DFT results

1. monoclinic potassium thallium lead iodide (KTlPbI4) (#8): PBEsol polycrystalline shear wave velocity 1.108 km/s, elastic-constant Debye temperature TD 105.9 K
2. Mg2Sc2Au3Zn (P-4m2): LDA E_form -0.69 eV per atom